DFT results

Task: estimate the SevenNet-0 (machine-learned potential) result for PbCdTe2 (Cm, no. 8) (remark: doubtful: it includes the strain energy of another functional's geometry).
Answer: formation energy -0.29 eV/atom

Q: What does LDA give for ScBN2 (Cm) (remark: doubtful: it includes the strain energy of another functional's geometry)?
A: The formation energy is -1.11 eV/atom.

Q: What does PBEsol give for GeTiO4 (P312, no. 149)?
A: The formation energy is -2.36 eV/atom.

Q: What does MACE-MPA-0 (machine-learned potential) give for TaNb2W4Al (P4/mmm, no. 123)?
A: The formation energy is 0.02 eV/atom.

Q: What does WC give for HfTiN2 (P-6m2, no. 187) (remark: doubtful: it includes the strain energy of another functional's geometry)?
A: The formation energy is -1.77 eV/atom.

Task: estimate the PBEsol result for CuCo2Te4 (Fd-3m, no. 227) (remark: doubtful: it includes the strain energy of another functional's geometry).
Answer: formation energy -0.14 eV/atom

Task: estimate the PET-OMat-S (machine-learned potential) result for ZrTiInC (P-6m2, no. 187).
Answer: formation energy -0.69 eV/atom

Task: estimate the PBE result for BAl3N2P2 (Pm).
Answer: formation energy -0.67 eV/atom

Q: What does PET-OMat-S (machine-learned potential) give for RuNi2Si6 (P-3m1)?
A: The formation energy is -0.35 eV/atom.

Task: estimate the LDA result for Fe3CoS2Se2 (Pm) (remark: doubtful: it includes the strain energy of another functional's geometry).
Answer: formation energy -0.41 eV/atom

Q: What does PBE give for Lu8CoGa3 (P6_3mc, no. 186)?
A: The formation energy is -0.43 eV/atom.

Q: What does MACE-MPA-0 (machine-learned potential) give for Pb2TiZrO6 (I4mm, no. 107)?
A: The formation energy is -2.52 eV/atom.

Q: What does PBEsol give for Li3Au3PAs (P3m1, no. 156)?
A: The formation energy is -0.32 eV/atom.

Q: What does MACE-MPA-0 (machine-learned potential) give for Ti4In2NO (P-3m1)?
A: The formation energy is -1.25 eV/atom.

Q: What does PBEsol give for BaFe2HfO6 (P4/mmm, no. 123)?
A: The formation energy is -2.07 eV/atom.

Task: estimate the optB88-vdW result for Mn2SeTe (P-6m2).
Answer: formation energy -0.24 eV/atom

Q: What does SevenNet-0 (machine-learned potential) give for Ba2CaTi3O9 (P-3m1, no. 164)?
A: The formation energy is -3.11 eV/atom.

Q: What does r2SCAN give for CoNiPBr (P3m1, no. 156) (remark: doubtful: it includes the strain energy of another functional's geometry)?
A: The formation energy is -0.09 eV/atom.

Q: What does r2SCAN give for SrAlSn (P6_3/mmc, no. 194)?
A: The formation energy is -0.53 eV/atom.

Task: estimate the PBE result for Na3TaO8 (I-42m, no. 121) (remark: doubtful: it includes the strain energy of another functional's geometry).
Answer: formation energy -1.35 eV/atom

Task: estimate the rSCAN result for SnCdS2 (P4mm, no. 99) (remark: doubtful: it includes the strain energy of another functional's geometry).
Answer: formation energy -0.33 eV/atom

Q: What does PET-OMAD-S (machine-learned potential) give for HgBr (Fm-3m, no. 225) (remark: doubtful: it includes the strain energy of another functional's geometry)?
A: The formation energy is -0.26 eV/atom.
Measurements on Hg2Br2 (I4/mmm) find a formation enthalpy of -209 kJ/mol (298 K).

Task: estimate the PET-MAD-S 1.6 (machine-learned potential) result for Hg3SSeTe (P3m1).
Answer: formation energy -0.20 eV/atom

Task: estimate the PBE result for CsYZr2O6 (P4/mmm, no. 123).
Answer: formation energy -3.03 eV/atom

Q: What does LDA give for VTiCN (P4/mmm, no. 123)?
A: The formation energy is -1.24 eV/atom.

Task: estimate the r2SCAN result for Zr2CN (Pnma).
Answer: formation energy -1.39 eV/atom

Task: estimate the PBEsol result for SnHg2S3 (Immm, no. 71).
Answer: formation energy -0.22 eV/atom

Task: estimate the PET-OMat-S (machine-learned potential) result for Ge3Sn3N8 (Pm).
Answer: formation energy 0.16 eV/atom

Q: What does r2SCAN give for TiTaW6 (Pmmm, no. 47)?
A: The formation energy is -0.07 eV/atom.

Q: What does vdW-DF-C09 give for HfMoTiN3 (Imm2)?
A: The formation energy is -1.74 eV/atom.

Q: What does PBE give for Li2PbHfSe4 (Pmm2, no. 25)?
A: The formation energy is -1.05 eV/atom.

Q: What does PBEsol give for SnSi3CGe3 (R3m) (remark: doubtful: it includes the strain energy of another functional's geometry)?
A: The formation energy is 0.28 eV/atom.